## low-density a-InGaZnO4 (ρ = 5.53 g/cm³), O atom (bonded to 1 In, 1 Ga and 1 Zn at 1.80 to 2.17 Å), quenched structure 4, no defects
LAK on r²SCAN geometries results
remark: such values missed their lab check; a learned potential made the glass
C_Q (e²qQ/h) of ¹⁷O: 4.45 MHz